| crystal | space group | theory | long-wavelength birefringence in the independent-particle approximation | independent-particle refractive index in the long-wavelength limit |
|---|---|---|---|---|
| TiO₅Se | Pnma | r2SCAN with independent particles and HSE06's gap, at long wavelengths | 0.168 | 1.90 |